Q: What does r2SCAN give for Na4CrSe2Br3 (R-3m) (remark: the magnetic order is undecided)?
A: The net magnetic moment μ is 0.00 μ_B/atom.

Q: What does HSE06 give for CuLiCl2 (#12)?
A: The computed minimum direct band gap is 5.11 eV.